1. HgTa2O6 in Imm2: AM05 heat of formation -2.30 eV per atom
2. TiMoSi in Ima2: TM near-Fermi-level density of states (DOS, window half-width ≈ 0.2 eV) 0.680 states/eV per atom
3. Cu2HgSiSe4 in I-42m, tetragonal, -3% (001) biaxial strain: PBEsol+D3(BJ) mean atomic volume 21.1 Å³ per atom
4. potassium sodium gold phosphide (KNa2Au3P2) in R-3m, rhombohedral, +1.5% shear deformation between [1-100] and [0001]: rev-vdW-DF2 calculated band gap E_g 0.22 eV
5. antifluorite magnesium silicide, +2.4% strain along the [001] axis, no transverse cell relaxation: DFT-LDA frequency of the lowest Γ-point optical mode (negative values denote imaginary frequencies) 253.1 cm^-1
6. IrN2 in P21/c, -1.5% uniaxial strain along [100]: r²SCAN (remark: without LO-TO splitting) maximum zone-center phonon frequency (no LO-TO splitting) 902 cm^-1
7. intermetallic ZnLaPt2Al2 in P-3m1, trigonal: HSE near-Fermi-level density of states (DOS, window half-width ≈ 0.2 eV) 0.348 states/eV per atom
8. Y2InCu3O6 in C2/m, at 4 GPa: GGA-PBEsol mean atomic volume 14.2 Å³ per atom